According to PW91, a sheet of GaS (gallium(II) sulfide) has a lowest optical phonon frequency at Γ (imaginary shown as negative) of 68.13 1/cm. According to PET-MAD-S 1.6+D3(BJ) (machine-learned potential), trigonal HfPbN₂ (P3m1) has a lowest optical phonon frequency at Γ (imaginary shown as negative) of 58.61 1/cm. According to DFT-PBEsol, trigonal GaLuO₃ (P3m1) (biaxially strained by -1.2% in the (0001) plane) has a lowest optical phonon frequency at Γ (imaginary shown as negative) of 87.62 1/cm, a mean electronic dielectric constant ε∞ of 4.508 and an isotropically averaged refractive index n(λ → ∞) of 2.123. According to SevenNet-l3i5 (machine-learned potential), tetragonal Sc₂Pb₃O₅F₂ (I4/mmm) has a lowest optical phonon frequency at Γ (imaginary shown as negative) of -96.48 1/cm. According to DFT-PBEsol, trigonal Ge₅Si (P3m1) (biaxially strained by +2.25% in the (112̄0) plane) has a lowest optical phonon frequency at Γ (imaginary shown as negative) of 54.67 1/cm. At the PET-MAD-S 1.6 (machine-learned potential) level, Al4PN3 (P-43m) (on the lattice of Ga4PN3) shows a lowest optical phonon frequency at Γ (imaginary shown as negative) of 266.6 1/cm. According to DFT-PBE, hexagonal perovskite rubidium nickel chloride has a lowest optical phonon frequency at Γ (imaginary shown as negative) of 32.10 1/cm. According to PET-OMAD-S (machine-learned potential), tetragonal CoPdSi₄ (P4/mmm) (+2.25% (001) biaxial strain, out-of-plane dimension fixed) has a lowest optical phonon frequency at Γ (imaginary shown as negative) of 134.1 1/cm. At the MACE-MPA-0 (machine-learned potential) level, monoclinic V₂CrNbTa₂C₄ (Pm) shows a lowest optical phonon frequency at Γ (imaginary shown as negative) of 104.7 1/cm. At the PET-OMat-S (machine-learned potential) level, NaLiAu2Ge2 (Imm2) shows a lowest optical phonon frequency at Γ (imaginary shown as negative) of 41.72 1/cm. At the DFT-PBE level, Hg2Bi (P6/mmm) shows a lowest optical phonon frequency at Γ (imaginary shown as negative) of -25.90 1/cm. At the non-SCC DFTB (tight binding) level, high quartz (silica) ([0001] axis strained uniaxially by +1%) shows a lowest optical phonon frequency at Γ (imaginary shown as negative) of -45.97 1/cm. According to RPBE, 2H-gallium arsenide has a lowest optical phonon frequency at Γ (imaginary shown as negative) of 55.26 1/cm. At the PET-OMat-S (machine-learned potential) level, B2 iron monoaluminide (biaxially strained by +0.8% in the (001) plane) shows a lowest optical phonon frequency at Γ (imaginary shown as negative) of 335.9 1/cm. According to CHGNet 0.3.0 (machine-learned potential), cubic RuSi₂ (Fm3̄m) has a lowest optical phonon frequency at Γ (imaginary shown as negative) of -85.75 1/cm. At the DFT-PBE level, orthorhombic Zn₂CdMgO₄ (Amm2) ([010] axis strained uniaxially by +1.5%) shows a lowest optical phonon frequency at Γ (imaginary shown as negative) of 57.55 1/cm.